Simulation summary

We ran DFT (r2SCAN) on monoclinic AlCu [P2/m, No. 10] and found that its density is 5.80 g/cm3, its E$_{hull}$ (compound itself excluded from the hull) is 47 meV atom⁻¹, its cohesion energy is 3.94 eV atom⁻¹ and its DOS at the Fermi level is 0.23 per eV per atom. In the lab, AlCu (η, C2/m) shows a density of 5.31 g/cm³.

We ran DFT (r2SCAN) on Na3CrO4 [P-42m] and found that its density is 2.66 g/cm3, its E$_{hull}$ (compound itself excluded from the hull) is 44 meV atom⁻¹ and its cohesion energy is 4.20 eV atom⁻¹.

When RbAg$_2$AsS$_4$ [#152] is calculated with r²SCAN+rVV10, the density is 4.27 g/cm3, the E$_{hull}$ (compound itself excluded from the hull) is -8 meV atom⁻¹ and the cohesion energy is 3.28 eV atom⁻¹.

We ran r²SCAN+rVV10 on orthorhombic BiAsO$_{3}$ [Pnma, No. 62] and found that its density is 7.14 g/cm3 and its cohesion energy is 4.13 eV atom⁻¹.

When tetragonal SrTl$_{2}$Te$_{2}$ [P4/nmm, No. 129] is calculated with optB86b-vdW, the density is 7.10 g/cm3 and the E$_{hull}$ (compound itself excluded from the hull) is 62 meV atom⁻¹.

We ran DFT (r2SCAN) on monoclinic Ga$_{2}$Si$_{2}$O$_{7}$ [C2/m, No. 12] and found that its density is 4.47 g/cm3, its E$_{hull}$ (compound itself excluded from the hull) is 60 meV atom⁻¹ and its cohesion energy is 5.71 eV atom⁻¹.

We ran r²SCAN+D4 on rhombohedral GeSb$_{2}$Te [R3m, No. 160] and found that its density is 6.09 g/cm3.

We ran r²SCAN+rVV10 on rhombohedral indium(III) selenide [R$\bar{3}$c, No. 167] and found that its density is 6.06 g/cm3, its E$_{hull}$ (compound itself excluded from the hull) is 23 meV atom⁻¹, its cohesion energy is 3.32 eV atom⁻¹ and its DOS at the Fermi level is 0.01 per eV per atom. Experimentally, In2Se3 (hexagonal) has a density of 5.8 g/cm³ (298 K). Experimentally, In2Se3 (phase not stated) has a cohesive energy of 3.05 eV per atom (heats of formation).